Simulation summary

With r²SCAN, we obtain for Fe7Al2 (P-3m1) a mean Bader basin volume V_Bader of Fe of 13.4 Å3 and a mean Bader basin volume V_Bader of Al of 7.5 Å3. Calculations on gadolinium-155 Mössbauer spectra of thallium gadolinium telluride TlGdTe₂ (R3̄m) with r2SCAN+rVV10 yield a δ(Gd) relative to the SmPd₃ source of 0.54 mm/s, a Gd quadrupole coupling constant of -0.11 mm/s, a V_zz(Gd) of -0.24 ×10²¹ V/m² and a η_Q(Gd) of 0.45. Calculations on CoIr₂ intermetallic (Pnma) with r²SCAN yield a mean Bader basin volume V_Bader of Co of 9.5 Å3 and a mean Bader basin volume V_Bader of Ir of 15.1 Å3. With r2SCAN+rVV10, we obtain for BiSbO₃ (R3̄) a mean atomic volume of 15.6 Å3/atom. Calculations on Sc₂NiPt₃ intermetallic (Cmmm) with r²SCAN yield a mean atomic volume of 15.6 Å3/atom. Calculations on the silver copper fluoride AgCu₂F₈ (P2₁/c) with r²SCAN yield an electron effective mass at 13° from c* of 5.1 m₀. Calculations on Mg₂RhIn₃ intermetallic (P6₃/mmc) with r²SCAN yield an orbital-resolved DOS at E_F for Rh 4d (eV⁻¹ per Rh atom) of 0.49, an orbital-resolved DOS at E_F for In 5s (eV⁻¹ per In atom) of 0.066 and an orbital-resolved DOS at E_F for In 5p (eV⁻¹ per In atom) of 0.40. With r²SCAN, we obtain for TiP2 (P4/nmm) an electron occupation of the 3d subshell per titanium atom of 3.0, a centre of gravity of the occupied Ti 3d states with respect to the Fermi energy of -2.71 eV, an electron occupation of the 3p subshell per phosphorus atom of 3.5 and a centre of gravity of the occupied P 3p states with respect to the Fermi energy of -4.38 eV. Calculations on NbO(PO4) (Pnma) with r²SCAN yield a ΔE_hull of 11 meV per atom, a cohesive energy of the solid of 6.12 eV/atom and a ρ of 3.69 g/cc. Calculations on K4Nb8SiO18(PO4)4 (P-4m2) with HSE yield a theoretical E_g (direct) of 3.49 eV and a theoretical electronic band gap E_g with SOC included of 3.49 eV. With r²SCAN, we obtain for SrRuZn₂Ga intermetallic (P4/mmm) a Ru–Ga nearest-neighbor distance of 2.36 Å, a Ru–Zn nearest-neighbor distance of 2.41 Å and a Sr–Zn nearest-neighbor distance of 3.37 Å. With r2SCAN+rVV10, we obtain for YSbTe (I4/mmm) a dip position in the reflection spectrum of 590 nm and a R_min at the reflectivity dip of 32 %. With HSE, we obtain for the thallium aluminum chloride Tl₃AlCl₆ (Cmc2₁) a theoretical E_g (direct) of 4.40 eV, a theoretical electronic band gap E_g with SOC included of 4.14 eV and a theoretical minimum vertical band gap in the presence of SOC of 4.19 eV. With r²SCAN, we obtain for Sr3Ca2Si2N6 (C2/c) an average electron effective mass of 0.48 m₀. Calculations on EuCdBi₂ intermetallic (I4/mmm) with r2SCAN+rVV10 yield a net magnetic moment μ of 0.00 μB per atom. Calculations on YMgZn4 (F-43m) with r²SCAN yield a g(E_F) of 0.32 per eV per atom. Calculations on Hf12In3Al (P4/mmm) with r²SCAN yield an optical reflectivity R at 450 nm of 54 %, an optical reflectivity R at 550 nm of 58 %, an optical reflectivity R at 633 nm of 64 % and an optical reflectivity R at 650 nm of 64 %. With r2SCAN+rVV10, we obtain for LiTl2NpSe4 (P2/m) an absolute local spin moment on Np including SOC of 2.51 Bohr magnetons and an absolute local spin moment on Se including SOC of 0.11 Bohr magnetons. Calculations on the scandium vanadium fluoride ScVF₇ (Cmcm) with r2SCAN+U yield an electron effective mass for density of states calculations of 25 m₀, a N_c at 300 K of 3.1e+21 per cm³, an energy separation to the next conduction band of the same spin of 0.00 eV, a hole density-of-states effective mass of 35 m₀, an effective DOS N_v (T = 300 K) of 5.2e+21 per cm³ and an energy separation to the next valence band of the same spin of 0.00 eV. Calculations on the sodium gadolinium chloride Na₃GdCl₆ (R3) with r2SCAN+rVV10 shifted to the HSE06 gap yield a long-wavelength refractive index of 1.60, an electronic dielectric constant of 2.56, a real part of the complex refractive index at 589 nm of 1.62, a static electronic birefringence of 0.002, a 589 nm birefringence of 0.002 and an Abbe number of 56. With r²SCAN, we obtain for the dysprosium nickel arsenide DyNi₄As₂ (P4₂/mnm) a mean Bader basin volume V_Bader of Dy of 15.0 Å3, a mean Bader basin volume V_Bader of Ni of 11.8 Å3 and a mean Bader basin volume V_Bader of As of 17.1 Å3. Calculations on Ti₄SiC₂ (Cmcm) with r²SCAN yield a ħω_p (intraband, unscreened) of 3.29 eV, a lowest of the three principal unscreened plasma energies of 2.62 eV, a first (lowest) plasmon energy of 20.17 eV, a solar absorptance at zero transmittance of 49 %, a fraction of daylight transmitted by a 10-nm-thick film of 24 % and an energy width ΔE of the hyperbolic window of 0.00 eV. Calculations on PtCu4Au2 (I4/mmm) with r²SCAN yield a formation enthalpy of -0.02 eV/atom. Calculations on Ba3GaS4Cl (Pnma) with r2SCAN+rVV10 yield a hole eff. mass (c direction) of 1.3 m₀, a hole eff. mass (b direction) of 1.6 m₀ and a hole effective mass along a of 4.1 m₀. Calculations on Na2AuH5 (I4mm) with r2SCAN + spin-orbit coupling yield a spin-orbit-induced spin splitting in the valence band of 18 meV, a valence-band spin-splitting coefficient α of 0.25 eV Å, a SOC-induced conduction-band spin splitting of 3 meV and a conduction band spin splitting parameter α_c of 0.17 eV Å. With r²SCAN, we obtain for the thulium rhodium boride TmRh₃B₂ (P6/mmm) an orbital-resolved DOS at E_F for Tm 5d (eV⁻¹ per Tm atom) of 0.30, an orbital-resolved DOS at E_F for Rh 4d (eV⁻¹ per Rh atom) of 0.38 and an orbital-resolved DOS at E_F for B 2p (eV⁻¹ per B atom) of 0.20. Calculations on Rh5PdPt6 (Immm) with r²SCAN yield an elastic shear modulus of 96.1 GPa, an E-modulus of 253 GPa, a Poisson ratio of 0.32, a ρ of 16.9 g/cc, a bulk modulus of 229 GPa and a universal anisotropy index A^U of 0.45. With r²SCAN, we obtain for Mg₃GaAl intermetallic (Immm) a CIELAB lightness of 90, an a* of 0.00, a b* value of -1 and a chroma in the CIE L*a*b* colour space of 1. Calculations on the cesium strontium protactinium selenide Cs₂SrPaSe₄ (P2/m) with r2SCAN+rVV10 yield a Pa–Se nearest-neighbor distance of 2.85 Å, a Sr–Se nearest-neighbor distance of 3.09 Å and a Cs–Se nearest-neighbor distance of 3.52 Å. With r²SCAN, we obtain for the barium silver bismuth oxide Ba₃AgBi₂O₉ (P3̄m1) a plasma energy ħω_p of 2.52 eV, an rms electron group velocity at E_F of 3.62 ×10⁵ m/s, a λ × ρ_0 of 31.5 ×10⁻¹⁶ Ω m², a minimum plasma energy ħω_p of 1.97 eV, a ħω_p (max) of 2.75 eV and a product of resistivity and electron mean free path along the most favourable axis of 26.5 ×10⁻¹⁶ Ω m². With r2SCAN+rVV10, we obtain for the barium strontium tin selenide BaSrSnSe₄ (Ama2) an electron m* (∥ c) of 0.46 m₀, an electron mass parallel to the a-axis of 0.61 m₀ and an effective electron mass in the b direction of 0.74 m₀. Calculations on LaAu₅Ga₃ intermetallic (Cmcm) with r²SCAN yield a V_zz(La) of 3.83 ×10²¹ V/m², a η_Q(La) of 0.81, a La NQCC (absolute value) of 19.1 MHz and a highest NQR transition frequency for La of 3.80 MHz.